Computed values

EAM (force field) run on CoAg2Cu (Pmm2), +1.5% biaxial strain in the (001) plane finished: energy relative to the unstrained cell = 3.051 meV/atom, mean in-plane stress, positive in tension = 2.212 GPa
rVV10 run on ordered Ga0.5Al0.5P0.5Sb0.5 (R3m) finished: volume = 26 Å³/atom
PBEsol run on lutetium scandate (R3m) (remark: without LO-TO splitting) finished: highest zone-center phonon frequency = 624 cm-1
PBE0@PBE run on aluminum tantalate (P-1), ordered P-1 structure with 53% unlike-atom pairs finished: calculated band gap = 6.3 eV